First-principles data

Cu4CoGe2S7 (C2) was studied in DFT-r2SCAN, where its rms displacement at 298 K (Cu, a) equals 0.116 Å, its rms displacement at 298 K (Cu, b) equals 0.115 Å, its rms displacement at 298 K (Cu, c) equals 0.115 Å, its rms displacement at 298 K (Co, a) equals 0.094 Å, its rms displacement at 298 K (Co, b) equals 0.093 Å and its rms displacement at 298 K (Co, c) equals 0.093 Å.
SrNi₂TeO₆ (R3, rhombohedral) was studied in r2SCAN+U, where its rms displacement at 298 K (Sr, perpendicular to c) equals 0.079 Å, its rms displacement at 298 K (Ni, c) equals 0.073 Å, its rms displacement at 298 K (Ni, perpendicular to c) equals 0.072 Å, its rms displacement at 298 K (Te, c) equals 0.062 Å and its rms displacement at 298 K (Te, perpendicular to c) equals 0.053 Å.
Cu₂CdSnTe₂S₂ (Fmm2, orthorhombic) was studied in r2SCAN+rVV10, where its rms displacement at 298 K (S, a) equals 0.111 Å, its rms displacement at 298 K (S, b) equals 0.113 Å and its rms displacement at 298 K (S, c) equals 0.110 Å.
CHN₅O₃ (Cc, monoclinic) was studied in r2SCAN+rVV10, where its rms displacement at 298 K (C, a) equals 0.132 Å, its rms displacement at 298 K (C, b) equals 0.131 Å, its rms displacement at 298 K (C, c) equals 0.126 Å, its rms displacement at 298 K (H, a) equals 0.167 Å, its rms displacement at 298 K (H, b) equals 0.191 Å and its rms displacement at 298 K (H, c) equals 0.198 Å.